DFT results

a-W–N (79 at.% W and 21 at.% N) | DFT-r2SCAN (remark: a learned potential made the glass) | density 17.04 g/cm3 | ⟨CN⟩ 10.9 | average bond length d<sub>avg</sub> 2.752 Å | E<sub>form</sub> 0.193 eV per atom